Computed values

According to r²SCAN+D3(BJ), a neutral S-on-Se antisite (site 1 of 6) in ZrPt3S2Se6 (P3m1) (36-atom cell) has a mean outward shift of the defect site's first shell of neighbours of -0.039 Å and a largest shift of a host atom of 0.048 Å. According to r2SCAN, a neutral Ti vacancy in HfTi3Ni4Si4 (P-43m) (24-atom cell) has a mean outward shift of the defect site's first shell of neighbours of -0.064 Å and a largest shift of a host atom of 0.065 Å. According to r2SCAN, the neutral point defect V<sub>Ni</sub> (site 2 of 4) in TiNi<sub>9</sub>Si<sub>2</sub> (titanium nickel silicide) (P4/mmm) (48-atom supercell) has a mean outward shift of the defect site's first shell of neighbours of -0.040 Å and a largest shift of a host atom of 0.084 Å. According to r2SCAN, the neutral point defect V<sub>Cu</sub> (5-fold site) in La<sub>2</sub>PdCu<sub>3</sub>Ge<sub>4</sub> (lanthanum palladium copper germanide) (P-4m2) (30-atom supercell) has a mean outward shift of the defect site's first shell of neighbours of -0.083 Å and a largest shift of a host atom of 0.152 Å. According to r2SCAN, the neutral point defect V<sub>Zn</sub> (next to 1 Ca, 4 Ir and 5 Zn) in CaIr<sub>4</sub>Zn<sub>8</sub> intermetallic (I4/mmm) (26-atom supercell) has a mean outward shift of the defect site's first shell of neighbours of -0.057 Å and a largest shift of a host atom of 0.753 Å. At the r2SCAN level, the neutral point defect Vac<sub>Mn</sub> in V<sub>3</sub>MnGa<sub>2</sub>C<sub>2</sub> (vanadium manganese gallium carbide) (P3m1) (32-atom supercell) shows a mean outward shift of the defect site's first shell of neighbours of 0.029 Å and a largest shift of a host atom of 0.075 Å. At the r2SCAN level, the neutral point defect C<sub>Al</sub> in Zr<sub>4</sub>AlC<sub>3</sub> (zirconium aluminum carbide) (P6<sub>3</sub>/mmc) (48-atom supercell) shows a mean outward shift of the defect site's first shell of neighbours of -0.037 Å and a largest shift of a host atom of 0.326 Å. According to r2SCAN, the neutral point defect V<sub>S</sub> (site 1 of 3) in TiSn<sub>3</sub>S<sub>6</sub>Se<sub>2</sub> (C2) (24-atom supercell) has a mean outward shift of the defect site's first shell of neighbours of 0.065 Å and a largest shift of a host atom of 0.456 Å.